Calculated properties

Compound	Space group	Case	Functional	Remark	Result
ordered Hf0.5Zr0.5O2	Pc	vacancy-Sr pair (VO–SrHf), polar orthorhombic phase, Hf and Zr in alternate (001) planes, charge -1, spin 1/2, on the O site with 2 Hf and 1 Zr at a mean 2.11 Å, about C1 symmetry, nucleus: O with 2 Hf at 2.03 to 2.23 Å and 1 Zr at 2.15 Å, 4.03 Å from the atom with the most spin	DD-PBE0 on HSE06 geometries	-	isotropic ¹⁷O hyperfine coupling a -7.45 MHz; axial ¹⁷O hyperfine coupling b (A∥ = a + 2b) -1.93 MHz; quadrupole coupling eQVzz/h of ¹⁷O 1.59 MHz; net spin on the atom (in its Voronoi cell) 0.035 electrons
wurtzite GaN	P63mc	F on N's site next to Mn on Ga's site, net spin 4 μB at charge +2 and 5 μB at charge +1	DD-r2SCAN	such values missed their lab check	relaxation energy (charge +2, from the geometry of charge +1) 0.67 eV; Huang Rhys factor (charge +2, from the geometry of charge +1) 14; effective phonon energy (charge +2, along the +2/+1 configuration coordinate) 42 meV; relaxation energy (charge +1, from the geometry of charge +2) 0.79 eV; Huang Rhys factor (charge +1, from the geometry of charge +2) 17; effective phonon energy (charge +1, along the +2/+1 configuration coordinate) 43 meV
an extra Sb atom in hydrogenated amorphous silicon, with 10% H	-	charge +1, mean over cells	HSE06 on r2SCAN geometries	not checked against measurements; a learned potential made the glass; a saddle is unconfirmed; a lower path may be missing; the glass settles at the lowest site, which raises the barrier	barrier to migrate 10 Å from its lowest site 3.24 eV
missing oxygen atom in amorphous In-Mg oxide with an In-to-Mg atomic ratio of 5:1	-	mean across sites	DD-PBE0	a learned potential made the glass; not checked against measurements	lowest single-hop barrier (charge +2, the vacancy moves) 0.61 eV
amorphous HfO2 surface at a coverage of 6.7 OH per nm²	-	C atom (bonded to 3 H and N) of intact adsorbed HNEtMe, at a coverage of 0.84/nm²	PBEsol ΔSCF on r2SCAN+rVV10 geometries	its lab check passed, but had no case like this; one small patch, and a learned potential made the glass	core-level C 1s binding energy (from the vacuum level of the adsorbate-free surface, calibrated to one measured line) 290.34 eV
bare (100)-oriented silicon surface with asymmetric dimers in a primitive (2×2) pattern	-	C atom (bonded to 3 H and N; one of 4 alike) of intact adsorbed Zr(NEtMe)4, at a coverage of 0.42/nm²	HSE06 ΔSCF on r2SCAN+rVV10 geometries	its lab check passed, but had no case like this; partly dissociated, with a bond stretched by over 18%	core-level C 1s binding energy (from the vacuum level of the adsorbate-free surface, calibrated to one measured line) 290.85 eV
inward H diffusion at Mo(100)	-	1.3 hydrogen atoms nm⁻², surface to subsurface (depth ≤ 2.15 Å), most stable site in each region	BEEF-vdW on rescaled rev-vdW-DF2 geometries	the same calculation in rev-vdW-DF2 missed its lab check	overall barrier (without zero-point energy) 1.37 eV
atomic Cl adsorbed on Al/Cu-terminated θ-CuAl2(101)	-	-	detailed balance with unit sticking on optB88-vdW//rev-vdW-DF2	the same calculation in rev-vdW-DF2 missed its lab check on binding energies	log10 of the desorption rate constant in s⁻¹ (200 °C) -26.1; log10 of the desorption rate constant in s⁻¹ (300 °C) -19.1; log10 of the desorption rate constant in s⁻¹ (400 °C) -14.2
amorphous SiO2 surface at a coverage of 4.1 OH per nm²	-	F atom (in F2Si; bonded to Si; one of 2 alike) of the adsorbed product of the step O-H* + O-SiF3* → (O)2SiF2* + HF (earlier: SiF4 binds at O-H and loses F as HF), at a coverage of 0.69/nm²	r2SCAN ΔSCF on r2SCAN+rVV10 geometries	not checked against measurements; one small patch, and a learned potential made the glass; the surface is metastable, as it has a lower form; the product may have lower forms	core-level F 1s binding-energy shift (relative to F bonded to Si in gaseous SiF4) -1.27 eV; initial-state part of the F 1s shift (relative to F bonded to Si in gaseous SiF4) -0.33 eV; final-state (screening) part of the F 1s shift (relative to F bonded to Si in gaseous SiF4) -0.94 eV
β-Si3N4(0001) surface with 6.0 NH2 and 6.0 NH groups per nm²	-	C atom (in C5H4F3O2, which has no bond to the surface; bonded to 3 F and C) of reacted trifluoroacetylacetone (enol) (split into C5H4F3O2 (with no bond to the surface) and H (on N)), at a coverage of 0.67/nm²	PBEsol ΔSCF on r2SCAN+rVV10 geometries	not checked against measurements; other products may be lower; less sure, as electrons probably drifted into a level that the hole pulls down	core-level C 1s binding-energy shift (relative to C bonded to 3 F and C in gaseous Htfac) -2.18 eV
OH-terminated amorphous InGaZnO4 (6.9 OH nm⁻²)	-	band of the skeletal bend at Si bonded to Cl, two O and Si (mixed with the symmetric Si-Cl stretch of Cl bonded to Si; one mode per cell) at the reacting site after the step O-Si(SiCl3)Cl2* + H2O → O-Si(SiCl3)Cl(OH)* + HCl (earlier: Si2Cl6 binds at O-H and loses Cl as HCl; SiCl3 = trichlorosilyl), 1.2 nm² supercell	r2SCAN+rVV10	one small patch, and a learned potential made the glass; the product may have lower forms	share of the named motion in the band 37 %
interstitial H in amorphous In-Hf-Zn oxide (In:Hf:Zn = 3:1:2)	-	charge -1, with H bonded to In at 1.79 Å, In at 1.90 Å, and 2.51 Å from the nearest O	r²SCAN	a learned potential made the glass; this method's wavenumbers just missed their lab check	highest harmonic wavenumber of H 1714 cm-1; Bader charge of H -0.42 e
OsAl	Pm-3m	Hf migration by the vacancy mechanism, on Al's site, paired with a vacancy of Al	RPBE on r2SCAN geometries	not checked against measurements; activation energies built on it missed their lab check	migration barrier (in all three dimensions) 3.99 eV; top of the highest hop in which the guest moves (above the lowest guest-vacancy pair) 3.99 eV
Cd-doped wurtzite ZnS with Cd on 33.3% of cation sites	-	zero pressure, one Zn32Cd16S48 SQS	r²SCAN	the same calculation in HSE06 missed its lab check	calculated band gap (counting any defect levels) 2.2 eV
the reaction Cu(Cp)* → Cu* + (Cp)* on Cu(111)	-	-	r2SCAN+rVV10//rev-vdW-DF2	this method puts whole depositions too far uphill	reaction energy (each species adsorbed separately) 0.16 eV
polar Pca2₁ HfO2 with cation-site fractions of 12.5% La and 6.25% Mo	-	zero pressure, one Hf26La4Mo2O64 SQS	HSE06	not checked against measurements; uncertain, as one strain is very soft	Hill bulk modulus 82 GPa; Hill shear modulus 57 GPa
Cl_O in amorphous In-Ga-Zn-O (In:Ga:Zn = 2:1:2)	-	O site, original bond lengths 1.82 Å (Ga) and 2.17, 2.27, 2.31 Å (In)	HISS	a learned potential made the glass; not checked against measurements; one site in one model	reaction energy of filling the O vacancy (negative if favourable) (from ½Cl2, charge 0 when empty and +1 when filled, Fermi level at the conduction band minimum) -1.61 eV; reaction energy of filling the O vacancy (negative if favourable) (from ½Cl2, charge +2 when empty and +1 when filled, Fermi level at the conduction band minimum) -2.20 eV
GaAs(110), with one OH on each top Ga and one H on each top As	-	etch step *Ga + *OH + HCl(g) → *Ga-Cl + H2O(g) (HCl turning OH into H2O), 1.35 nm² cell	ωB97M-V//r2SCAN+rVV10	not checked against measurements; a higher saddle may lie on the way; the saddle covers only a later part of the step; the saddle covers only part of the step; the surface is metastable, as it has a lower form	reverse barrier (from the adsorbed products) 0.53 eV
the reaction TiBr4* + SiH3* → TiBr3* + SiH3Br* on Si/Ti-terminated C54-TiSi2(131) (axes a < b < c)	-	-	optB88-vdW//rev-vdW-DF2	the same calculation in rev-vdW-DF2 missed its lab check; a lower path, on which other bonds change too, may exist	activation barrier from the separately adsorbed reactants 0.92 eV
gaseous In(OMe)2	-	name: dimethoxoindium	binary-encounter-Bethe (BEB) theory on G0W0 levels//ωB97X-D3(BJ)	not checked against measurements	electron-impact ionization rate coefficient (Maxwellian electrons, kT = 2 eV) 4.6e-16 m³/s; electron-impact ionization rate coefficient (Maxwellian electrons, kT = 3 eV) 3.3e-15 m³/s; electron-impact ionization rate coefficient (Maxwellian electrons, kT = 5 eV) 2e-14 m³/s; electron-impact ionization rate coefficient (Maxwellian electrons, kT = 10 eV) 9.8e-14 m³/s
F-43m ZnSe with [Cu_Zn] = 1.4×10²¹ cm⁻³ (6.25% of Zn sites)	-	periodic charge-neutral doping, pristine r2SCAN lattice constants, SOC not included	r²SCAN	not checked against measurements	shift of the valence band edge on doping (aligned at the host's cores) 0.295 eV; spectral weight kept by the valence band edge 77 %; share of the valence band edge on Cu 26 %; shift of the conduction band edge on doping (aligned at the host's cores) 0.084 eV; spectral weight kept by the conduction band edge 99 %; share of the conduction band edge on Cu 1.9 %
vitreous ZnSnO3	-	reaction Sn-O + H2 → Sn-H + H-O of one molecule with one Sn-O bond, at one typical 2.09 Å bond of the attacked SnO6 unit, leaving O shared by 2 Sn and 1 Zn, its other bonds at 98° and 108° to this one	r2SCAN+rVV10	a learned potential made the glass; other bonds change too; reducing the cations instead may be far more favourable	zero-point correction to the transition-state energy (relative to the free gas and the empty glass) 0.11 eV; zero-point correction to the reaction energy (from the free gas and the empty glass) 0.24 eV
W atom inserted into amorphous Al3O3N	-	q = +1, midgap Fermi level, mean over the most stable site in each supercell	HSE06 on r2SCAN geometries	not checked against measurements; a learned potential made the glass	solution energy (against a free W atom) -3.02 eV
ScAl7N8	Cm	Br on N's site, an ordered alloy, on the 2a site with 4 Al neighbours at a mean 1.94 Å	r2SCAN with HSE06 band edges	a further charge may be stable	highest stable charge 2 e; lowest stable charge 0.00 e
amorphous ternary oxide containing indium and gallium in a mole ratio of 1 to 5	-	O atom (neighbours Ga at 1.83 Å (which has 4 O), Ga at 1.88 Å (4 O), Ga at 1.92 Å (4 O); 2.42 Å from the defect) at an O vacancy (charge +2; the missing O was bonded to 3 Ga; nearest metals Ga at 2.2 Å, Ga at 2.6 Å, Ga at 2.9 Å, Ga at 3.1 Å and Ga at 3.1 Å)	r2SCAN ΔSCF	not checked against measurements; a learned potential made the glass; without the cell's charged background, about 0.2 eV higher per unit of positive charge	core-level O 1s binding-energy shift (relative to its element's mean in the defect-free film) 1.31 eV
oxidation of the Si-H bond of Si(GeH3)3-H (SiGe cluster model) by H2O2(aq) with F⁻(aq)	-	3 additional explicit waters, 1 M preassociated etchant, alternative (not the lowest) path, multistep oxidation	ωB97M-V/SMD//B3LYP-D4	this method missed its lab check	Gibbs energy barrier at 25 °C (largest rise from the reactants or any minimum reached first) 135.0 kJ/mol
zinc-blende silicon carbide	-	N interstitial (N_i), 3C polytype, charge -1, C1 symmetry, atom: the defect's N, with 1 C and 2 Si as neighbours	r²SCAN	-	single-atom (Einstein) wavenumber (stiffest axis, with all other atoms held) 1168 cm-1; single-atom (Einstein) wavenumber (middle axis, with all other atoms held) 609 cm-1; single-atom (Einstein) wavenumber (softest axis, with all other atoms held) 256 cm-1
reaction Al(CH3)3* → Al(CH3)2* + CH3* on Al-terminated γ-TiAl(110) precovered with 17.5 F per nm²	-	1.37 nm² surface supercell	r2SCAN+rVV10//rev-vdW-DF2	this method puts whole depositions too far uphill; the surface itself rearranges; an adsorbed state may be short-lived; the layer rearranges into a lower form than its reference; the layer has a lower arrangement that the search missed; the search may have missed a lower arrangement of the layer; may include a further rebuilding of the surface; the slab's lower magnetic state isn't used	reaction energy (each species adsorbed separately) -1.34 eV
rutile TiO2 with 2 W for Ti and 1 Ti vacancy in 16 formula units	-	lowest arrangement found, stress-free, space group Fmmm, the ideal rutile cell's axes a ≤ b, single domain at 0 K and fixed strain	r2SCAN+rVV10 with PBEsol's Born charges and ε∞	this method missed its lab check; functionals disagree on whether it's polar; undoped rutile TiO2 comes out much too soft	permittivity between fields of ±1 MV/cm (along c) 204; polarization induced by 1 MV/cm (along c) 17.95 μC/cm²; energy density stored at 1 MV/cm (along c) 7.10 J/cm³
hydroxylated rutile SnO2(110), with 4.7 terminal OH and 4.7 bridging OH per nm²	-	O atom (in HO2; bonded to H and O; accepting an H bond from O, donating an H bond to O) of the adsorbed product of the step OH* + H2O2 → OOH* + H2O, coverage 0.78 per nm²	HSE06 ΔSCF on r2SCAN+rVV10 geometries	not checked against measurements; the product may have lower forms	core-level O 1s binding-energy shift (relative to O bonded to H and O in gaseous H2O2) -2.37 eV
O2 on EtCp-precovered Ru(10-15) (1.8 EtCp/nm²)	-	1.69 nm² surface supercell	optB88-vdW//rev-vdW-DF2	the same calculation in rev-vdW-DF2 missed its lab check on clean surfaces; an adsorbed state may be short-lived; it may split as it lands	adsorption energy (negative if bound) -2.30 eV
Al2O3/GaN(0001) stack	-	O atom (bonded to 3 Al at 1.72 to 1.87 Å; 3.0 Å from the defect's centre; 2.9 Å into the amorphous Al2O3 from the interface at the Ga face (0001) of GaN) at interstitial H (charge -1; 4.2 Å into the amorphous Al2O3 from the interface at the Ga face (0001) of GaN) in a stack	HSE06 ΔSCF	atoms' shifts narrowly missed their lab check; one small model of the interface; the glass has partly ordered	core-level O 1s binding-energy shift (relative to the same atom without the defect) -0.51 eV